Simulation summary

| Compound | Symmetry | experiment | Functional | Remark | Calculated band gap [eV] |
|---|---|---|---|---|---|
| YCsSe₂ | P6₃/mmc, hexagonal | - | HSE06 | - | 2.74 |
| Li2SrMo2N4 | R-3m | - | r²SCAN | - | 0.19 |
| AuBr | P4₂/ncm, tetragonal | - | HSE06 | - | 2.53 |
| Hf2N2Po | P-3m1 | - | PBEsol | - | 0.00 |
| Cs3ScBr6 | C2/c | - | HSE06 | - | 4.65 |
| VOF₃ | Cc, monoclinic | - | r2SCAN+rVV10 | - | 3.24 |
| Pd₂YSr | R3, rhombohedral | - | LDA | - | 0.00 |
| RbLaCu2Sb2 | P-3m1 | - | r²SCAN | - | 0.00 |
| Al₂NiY | Cmcm, orthorhombic | - | r²SCAN | - | 0.00 |
| Cs4NaGdO4 | P21212 | - | r²SCAN | - | 2.85 |
| B2 KCl | Pm-3m | KCl (rock-salt, Fm-3m): band gap = 8.5 eV (approximate) | DD-r2SCANH | - | 8.71 |
| InCu₂YP₂ | P3̄m1, trigonal | - | r²SCAN | - | 0.00 |
| SrSnAs2 | I4/mcm | - | r2SCANh | - | 0.60 |
| PaAg₃Te₄ | P4̄3m, cubic | - | HSE06 | - | 1.19 |
| NaTmF4 | I41/amd | - | HSE06 | 4f levels left out | 9.42 |
| rhombohedral AlSmO₃ | - | - | HSE06 | 4f levels left out | 6.33 |
| WTeSe | P3̄m1, trigonal | - | HSE06 | - | 1.03 |
| B33 PdZr | - | - | r²SCAN | - | 0.00 |
| Hf₃GeO₈ | I4̄2m, tetragonal | - | HSE06 | - | 6.38 |
| Au₂La₃Si₂ | Immm, orthorhombic | - | r²SCAN | - | 0.00 |
| SnIF | Pnma, orthorhombic | - | HSE06 | - | 3.36 |
| half-Heusler NiTiSb | - | - | r2SCAN+rVV10 | - | 0.00 |
| PtAc₃Ge₂ | Pnma, orthorhombic | - | r²SCAN | - | 0.00 |
| InAsO4 | I41/a | - | r2SCAN+rVV10 | - | 2.34 |